Calculated properties

According to r2SCAN shifted to the HSE06 gap + spin-orbit coupling, AgBiF4 (I41md, No. 109) has a no(589 nm) of 1.72 and a refractive index along the c axis at 589 nm of 1.74.